Task: estimate the rev-vdW-DF2//r2SCAN+rVV10 result for the reaction Te (adatom) + As (top layer) → Te (top layer) + As (adatom) (incorporation of an adatom) on clean 2×1 Si(001) with all top-layer sites occupied by arsenic (surface supercell of 2.36 nm²) (remark: not checked against measurements).
Answer: incorporation energy (negative if favourable) 0.87 eV

Q: What does r2SCAN+rVV10 give for the reaction N (adatom) + P (top layer) → N (top layer) + P (adatom) (incorporation of an adatom) on unpassivated clean GaP(110) surface (surface supercell of 1.25 nm²) (remark: not checked against measurements; includes a rearrangement of the surface)?
A: The incorporation energy (negative if favourable) is -0.26 eV.

Q: What does rev-vdW-DF2//r2SCAN+rVV10 give for the reaction N (adatom) + As (top layer) → N (top layer) + As (adatom) (incorporation of an adatom) on clean 2×1 Si(001) with all top-layer sites occupied by arsenic (surface supercell of 2.36 nm²) (remark: not checked against measurements)?
A: The incorporation energy (negative if favourable) is -1.10 eV.